DFT results

According to r2SCAN molecular dynamics, the recoil ejection of Cl from the surface of initially bare Al(100), then modified (added Cl: 0.8 per nm²) (kick along the outward normal to the Cl atom, which has 2 Cl-Al bonds to the surface and is outermost, 1.27 nm² cell at 0 K, one trajectory after a recoil of 3.972 eV) (remark: the fragment may still share charge with the slab where its flight was stopped) has a restoring force on Cl at 12.98 fs of 1.54 eV/Å, a restoring force on Cl at 23.96 fs of 1.50 eV/Å, a restoring force on Cl at 39.03 fs of 1.17 eV/Å, a restoring force on Cl at 53.56 fs of 0.91 eV/Å, a restoring force on Cl at 73.72 fs of 0.59 eV/Å and a restoring force on Cl at 96.52 fs of 0.30 eV/Å.
At the r2SCAN molecular dynamics level, the recoil ejection of Cl from the surface of copper (110) (clean starting surface, added chlorine coverage 11.2 nm⁻²) (outward normal impulse on an outermost chlorine atom bound to the surface via 2 copper neighbors, recoil energy 4.817 eV, one trajectory in a 0.72 nm² simulation cell at 0 K) shows a restoring force on Cl at 103.72 fs of 0.28 eV/Å.
According to r2SCAN molecular dynamics, the recoil ejection of Cl from the surface of p(2×2)-reconstructed Ge(100) slab (initially adsorbate-free, tilted dimers) with HCl added at an areal density of 0.8 nm⁻² (4.011 eV Cl recoil perpendicular to and away from the surface, outermost site, 1 Cl–Ge surface bond, cell area 1.28 nm², 0 K, one run) has a restoring force on Cl at 13.13 fs of 2.10 eV/Å, a restoring force on Cl at 24.12 fs of 1.84 eV/Å, a restoring force on Cl at 41.72 fs of 1.31 eV/Å, a restoring force on Cl at 61.52 fs of 0.68 eV/Å and a restoring force on Cl at 83.52 fs of 0.33 eV/Å.